Computed values

[RPBE] S substituting for Si at the (112)[1-10] Σ3 symmetric tilt grain boundary in fluorite-type CoSi2, area per solute atom of 1.04 nm² (remark: not checked against measurements): energy change on moving the solute from a substitutional site in bulk CoSi2 to the most stable segregation site = -0.26 eV